Simulation summary

We ran r2SCAN on Os diffusion by exchange with a vacancy in C1 Ta2 (P-3m1) (on Ta's site, paired with a vacancy of Ta) and found that its magnetic moment of the osmium atom in the minimum-energy configuration is 0 μ_B, its defect-induced volume change upon relaxation, lowest-energy state is -6.3 Å³ and its minimum Os-C distance in the ground state is 2.12 Å.